First-principles data

gaseous Te2, name: ditellurium | ωB97M-V//ωB97X-D3(BJ) | change in the anion's energy on relaxing from the neutral's geometry -0.14 eV
Al3Sc (scandium trialuminide) [Pm-3m], iodine interstitial defect, kick-out configuration with I on the Al site, in equilibrium with 1 bar HI and 1 bar H2, provided no compound precipitates | PBEsol on rescaled r2SCAN geometries (remark: not checked against measurements; the small cell strains the interstitial, raising its energy) | log10 of the solubility in I atoms per host atom (100 °C) -76.3 | log10 of the solubility in I atoms per host atom (400 °C) -44.5 | log10 of the solubility in I atoms per host atom (800 °C) -29.6
amorphous indium-zinc oxide (1:2 In:Zn), Zn atom (neighbours O at 1.98, 2.02, 2.03 and 2.26 Å; H at 1.71 Å; nearest metal Zn at 3.05 Å; 1.71 Å from the defect) at an O vacancy holding two H (charge +1; as two H on metals; the missing O was bonded to 1 In and 3 Zn; nearest metals Zn at 1.7 Å, In at 1.9 Å, Zn at 2.2 Å, Zn at 2.7 Å and In at 3.2 Å) | r2SCAN meta-GGA (remark: a learned potential made the glass; the isotropic part lacks core polarization; this form is never the stable one in HSE06) | isotropic ⁶⁷Zn hyperfine coupling -11.1 MHz | principal ⁶⁷Zn hyperfine value (smallest in size) -0.3 MHz | principal ⁶⁷Zn hyperfine value (middle in size) -13.9 MHz | principal ⁶⁷Zn hyperfine value (largest in size) -19.2 MHz
CoSi (cobalt monosilicide) [P2_13], free-standing [110] nanowire (d = 0.42 nm), Co4Si4 per period, 8 atoms in total | r2SCAN meta-GGA (remark: partly reconstructed from the ideal cut; magnetic here, unlike the bulk, perhaps spuriously) | largest atomic magnetic moment 1.69 μB | lowest atomic magnetic moment (negative if opposed to the largest) -0.03 μB | net sum of the atomic magnetic moments (per 8-atom cell) 5.93 μB